DFT results

r²SCAN run on Be2B2O5 [Pbcn] finished: E_form = -2.69 eV per atom
r²SCAN run on SrCaLuInTe4 [P2/m, no. 10] finished: net spin moment = 0.00 μB/atom
perturbation theory (r2SCAN) run on SbSe [P21/m, no. 11], temperature: 600, bands: hse06, carriers: electrons, doping: 19 finished: high-frequency dielectric constant used as input to AMSET = 17.6
r2SCAN+rVV10 run on TiNbS4 [P2/m, no. 10] finished: bulk modulus K = 46 GPa
HSE run on Ga2GeSe [R3m, no. 160] finished: density ρ = 4.98 g/cm³, energy relative to the most stable decomposition products = 68 meV/atom
r2SCAN+rVV10 run on Cs2KSb [F-43m] finished: average volume per atom = 43.2 Å³/atom
r²SCAN run on InPS [P213, no. 198] finished: bulk modulus K = 70 GPa
HSE run on Hf2IrPtSnBi [Pmm2, no. 25] finished: computed smallest valence-to-conduction band separation at the same k-point = 1.04 eV
HSE06, on the structure from r2SCAN+rVV10 run on tin monoxide (SnO) [P213, no. 198] finished: high-frequency dielectric constant (HSE06) = 6.83
Boltzmann equation in the hybrid HSE06 run on SrNi7Al6O18 [P-1], temperature: 300 finished: HSE06-BTE average phonon linewidth normalized by frequency at room temperature = 1.64 %, wave-like tunneling fraction of κ_L at room temperature from the Boltzmann transport equation with HSE06 = 18.52 %
r2SCAN+rVV10 run on LiTb2Ir2 [Immm, no. 71] finished: average volume per atom = 19.5 Å³/atom
r²SCAN run on KCdAlTe3 [C2/c, no. 15] finished: net spin moment = 0.00 μB/atom